First-principles data

Formula	Space group	System	Functional	Remark	Result
Au2Cu2SnSb	I4mm	-	PBEsol	-	unit-cell edge length a 4.150 Å; c-axis length 12.55 Å; density 11.70 g/cm3; average nearest-neighbor distance 2.668 Å
tin diselenide	-	2D slab, uniaxial ΔL/L_0 = -1.2% along the in-plane direction orthogonal to a shortest lattice vector	PET-OMat-S (machine-learned potential)	without LO-TO splitting	top zone-centre optical mode 252 cm-1
ordered AlP0.5Sb0.5	P-4m2	-	PBE+rVV10L	-	calculated band gap 0.6 eV
VSnZrSe6	P3m1	-	PBE	-	net spin moment 0.1 Bohr magnetons per atom